Simulation summary

* Ge₂H₈NO₂P (P2₁/c): rVV10 (remark: doubtful: it relaxed to a cell whose proportions differ from the given one's by over 8%) m_h* (harmonic average over directions) 6.347 m0, arithmetic mean of the Voigt and Reuss shear moduli 6.17 GPa, aggregate Young's modulus Y (VRH) 15.56 GPa, Poisson's ratio (Hill) 0.261
* Sr₂TaNO₃ (Immm), at 8 gigapascals: BEEF-vdW m_h* (harmonic average over directions) 0.356 m0